[RPBE//rev-vdW-DF2] reaction MoH2Cp2(g) + 7 CH3OH(g) → Mo(s) + 7 CO(g) + 10 CH4(g) (remark: this method missed its lab check, putting depositions too far uphill): electronic reaction energy ΔE_r = -3.10 eV, Gibbs free energy change at 200 °C for gaseous reactants and products each at 1 bar = -9.96 eV, Gibbs free energy change at 300 °C for gaseous reactants and products each at 1 bar = -11.22 eV, Gibbs free energy change at 400 °C for gaseous reactants and products each at 1 bar = -12.45 eV
[optB88-vdW//rev-vdW-DF2] reaction Ru(dmpd)2(g) + 39/2 O2(g) → Ru(s) + 14 CO2(g) + 11 H2O(g), dmpd: 2,4-dimethylpentadienyl (remark: this method missed its lab check, putting depositions too far uphill): electronic reaction energy ΔE_r = -80.76 eV, Gibbs free energy change at 200 °C for gaseous reactants and products each at 1 bar = -83.12 eV, Gibbs free energy change at 300 °C for gaseous reactants and products each at 1 bar = -83.71 eV, Gibbs free energy change at 400 °C for gaseous reactants and products each at 1 bar = -84.30 eV
[rev-vdW-DF2] reaction Nb(CH3)3Cl2(g) + 6 SiH3Cl(g) → NbSi2(s) + 3 SiH2Cl2(g) + SiCl2(g) + 9/2 H2(g) + 3 CH4(g) (remark: this method missed its lab check, putting depositions too far uphill): electronic reaction energy ΔE_r = -3.73 eV, Gibbs free energy change at 200 °C for gaseous reactants and products each at 1 bar = -5.81 eV, Gibbs free energy change at 300 °C for gaseous reactants and products each at 1 bar = -6.24 eV, Gibbs free energy change at 400 °C for gaseous reactants and products each at 1 bar = -6.67 eV
[rev-vdW-DF2] reaction TaI5(g) + 9/2 SiH3N(CH3)2(g) → TaSi2(s) + 9/2 CH3NCH2(g) + 5/2 SiI2(g) + 9 H2(g) (remark: this method missed its lab check, putting depositions too far uphill): electronic reaction energy ΔE_r = 8.04 eV, Gibbs free energy change at 200 °C for gaseous reactants and products each at 1 bar = 0.39 eV, Gibbs free energy change at 300 °C for gaseous reactants and products each at 1 bar = -0.96 eV, Gibbs free energy change at 400 °C for gaseous reactants and products each at 1 bar = -2.33 eV
[optB88-vdW//rev-vdW-DF2] reaction Ni(tmeda)Cl2(g) + 3 SiH2Cl2(g) → NiSi2(s) + tmeda(g) + SiCl2(g) + 6 HCl(g), tmeda: tetramethylethylenediamine (remark: this method missed its lab check, putting depositions too far uphill): electronic reaction energy ΔE_r = 4.40 eV, Gibbs free energy change at 200 °C for gaseous reactants and products each at 1 bar = 1.51 eV, Gibbs free energy change at 300 °C for gaseous reactants and products each at 1 bar = 0.96 eV, Gibbs free energy change at 400 °C for gaseous reactants and products each at 1 bar = 0.40 eV
[r²SCAN+rVV10//rev-vdW-DF2] heterogeneous reaction IrH(CO)4(gas) + 4 H2O(gas) → Ir(solid) + 4 CO2(gas) + 9/2 H2(gas) (remark: this method missed its lab check, putting depositions too far uphill): electronic reaction energy ΔE_r = -0.19 eV, Gibbs free energy change at 200 °C for gaseous reactants and products each at 1 bar = -2.35 eV, Gibbs free energy change at 300 °C for gaseous reactants and products each at 1 bar = -2.66 eV, Gibbs free energy change at 400 °C for gaseous reactants and products each at 1 bar = -2.98 eV
[r²SCAN+rVV10//rev-vdW-DF2] reaction Rh(Me-amd)(CO)2(g) → Rh(s) + CH3NC(CH3)NCH2(g) + 2 CO(g) + 1/2 H2(g), Me-amd: N,N'-dimethylacetamidinate (remark: this method missed its lab check, putting depositions too far uphill): electronic reaction energy ΔE_r = 2.68 eV, Gibbs free energy change at 200 °C for gaseous reactants and products each at 1 bar = 0.76 eV, Gibbs free energy change at 300 °C for gaseous reactants and products each at 1 bar = 0.41 eV, Gibbs free energy change at 400 °C for gaseous reactants and products each at 1 bar = 0.07 eV
[RPBE//rev-vdW-DF2] the reaction Sc(MeCp)3(g) + 3 Al(CH3CH(CH2)CH3)3(g) → Al3Sc(s) + 3 cyclo[C(CH2)CHCHCHCH](g) + 9 CH3C(CH2)CH3(g) + 6 H2(g) (remark: this method missed its lab check, putting depositions too far uphill): electronic reaction energy ΔE_r = 8.45 eV, Gibbs free energy change at 200 °C for gaseous reactants and products each at 1 bar = -3.08 eV, Gibbs free energy change at 300 °C for gaseous reactants and products each at 1 bar = -5.10 eV, Gibbs free energy change at 400 °C for gaseous reactants and products each at 1 bar = -7.13 eV
[r²SCAN+rVV10//rev-vdW-DF2] reaction 4 CoAl(s) + Co(iPr-amd)2(g) → 4 AlN(s) + 5 Co(s) + 15/2 C(s) + 17/2 CH4(g), iPr-amd: N,N'-diisopropylacetamidinate (remark: this method missed its lab check, putting depositions too far uphill): electronic reaction energy ΔE_r = -13.03 eV, Gibbs free energy change at 200 °C for gaseous reactants and products each at 1 bar = -18.20 eV, Gibbs free energy change at 300 °C for gaseous reactants and products each at 1 bar = -19.11 eV, Gibbs free energy change at 400 °C for gaseous reactants and products each at 1 bar = -20.00 eV
[RPBE//rev-vdW-DF2] the reaction 14 CuAl2(s) + Cu(P(CH3)3)(acac)(g) → 2/3 Al2O3(s) + 8/3 Al4C3(s) + 15 CuAl(s) + AlP(s) + 8 H2(g), acac: acetylacetonate (remark: this method missed its lab check, putting depositions too far uphill): electronic reaction energy ΔE_r = -4.78 eV, Gibbs free energy change at 200 °C for gaseous reactants and products each at 1 bar = -9.00 eV, Gibbs free energy change at 300 °C for gaseous reactants and products each at 1 bar = -9.51 eV, Gibbs free energy change at 400 °C for gaseous reactants and products each at 1 bar = -10.02 eV
[rev-vdW-DF2] reaction Co(CO)3(NO)(g) + 3 SiH3Cl(g) → CoSi2(s) + SiHCl3(g) + 3 CO(g) + 4 H2(g) + NO(g) (remark: this method missed its lab check, putting depositions too far uphill): electronic reaction energy ΔE_r = 1.92 eV, Gibbs free energy change at 200 °C for gaseous reactants and products each at 1 bar = -1.18 eV, Gibbs free energy change at 300 °C for gaseous reactants and products each at 1 bar = -1.76 eV, Gibbs free energy change at 400 °C for gaseous reactants and products each at 1 bar = -2.34 eV
[r²SCAN+rVV10//rev-vdW-DF2] deposition of MoSi2(s) from Mo(CO)6(g) and 2 SiH4(g), releasing 6 CO(g) and 4 H2(g) (remark: this method missed its lab check, putting depositions too far uphill): electronic reaction energy ΔE_r = 3.42 eV, Gibbs free energy change at 200 °C for gaseous reactants and products each at 1 bar = -1.33 eV, Gibbs free energy change at 300 °C for gaseous reactants and products each at 1 bar = -2.22 eV, Gibbs free energy change at 400 °C for gaseous reactants and products each at 1 bar = -3.12 eV